DFT results

crystal  space group  case  method  remark  result
dissociative electron attachment to gas-phase RuOCl$_{4}$ yielding Cl⁻ and RuOCl$_{3}$  -  -  CCSD(T)//ωB97X-D3(BJ)  not checked against measurements; some of this molecule's thresholds have a large triples correction  0 K thermochemical threshold energy -1.89 eV
AlN:Mg,Si (8.33 and 8.33 cat%, respectively), layered hexagonal structure with the layers fixed flat  -  stress-free, one quasi-random Al40Mg4Si4N48 cell  DFT (LDA)  not checked against measurements  total energy relative to the wurtzite structure 172.0 meV per formula unit
the aqueous equilibrium [WO2(H2PO4)(OH)(H2O)2] + H3PO4 ⇌ [WO(H2PO4)2(OH)2(H2O)] + H2O  -  ligand, in any protonation state: phosphate  ωB97M-V/SMD//B3LYP-D4 with 12 explicit outer waters  not checked against measurements, and ωB97M-V/SMD's mean absolute error on binding constants is 1.8 log units  decadic logarithm of K$_{eq}$ at 25 °C 1.0; Δ$_{r}$G⦵(25 °C) -5.5 kJ/mol
MoP$_{4}$  C2/c  r2SCAN structure, axes a < c < b  r²SCAN + spin-orbit coupling  its Fermi surface is small, so slight doping could change this greatly  constant-mean-free-path ρλ (harmonic mean over the three principal axes) 175 ×10⁻¹⁶ Ω m²
conversion of adsorbed Al(CH3)3Cl and adsorbed RhCl2 into adsorbed Al(CH3)2Cl and adsorbed Rh(CH3)Cl2 on Al/Rh-terminated RhAl(110)  -  -  optB88-vdW//rev-vdW-DF2  the same calculation in rev-vdW-DF2 missed its lab check; a pose with a barely broken bond is lower; the saddle is only one stage's, and another may be higher; DFT didn't follow the whole path  reaction barrier referenced to the separately adsorbed reactants 0.51 eV
Al4Ca  I4/mmm  Ca on Al's site paired with one Al vacancy  PBEsol + transition-state theory with r²SCAN vibrations  the same calculation in r2SCAN missed its lab check on diffusion in compounds  base-10 logarithm of the c-axis defect diffusivity in cm²/s at 300 °C -19.1
solid Zn2(C11H17)2 (C11H17 has SMILES CCc1c(C)c(C)[c-](C)c1C)  -  molecular crystal, space group P-1, 2 formula units per primitive cell  rev-vdW-DF2  -  ⟨Zn–C⟩ 2.285 Å; mean Zn-Zn bond length 2.279 Å; shortest intermolecular C···H distance 2.58 Å; minimum intermolecular H–H distance 2.14 Å; minimum intermolecular C–C distance 3.47 Å; shortest intermolecular Zn···C distance 3.67 Å
interfacial Zn in the Cu(111)/Ti-TiN(111) coincidence interface (Ti-terminated TiN)  -  one solute atom per 0.66 nm², matched at 4:3 surface cells, rotated by 30°, TiN strained by -2.4% and -2.4%  DFT-r2SCAN  not checked against measurements; an idealized interface, with no sites tried inside the TiN  energy change on moving the solute from a substitutional site in bulk Cu to the most stable segregation site -0.08 eV